HSE06 on r2SCAN geometries gives an O atom (bonded to 1 In, 1 Ga and 1 Zn; to 2 In, 1 Ga and 1 Zn without the defect; 2.68 Å from the defect) at interstitial H (charge -1; as a hydroxyl; nearest metals Ga at 2.5 Å, Zn at 2.5 Å, Ga at 2.9 Å, Zn at 2.9 Å and Zn at 3.2 Å) in amorphous InGaZnO4 of low density (4.75 g/cm³) (remark: such values missed their lab check; a learned potential made the glass; metals trap two of the electrons, and in HSE06 such forms are almost never as stable as charge +1; includes a lasting rearrangement of the glass) a nuclear quadrupole coupling constant C_Q of ¹⁷O of 4.94 MHz.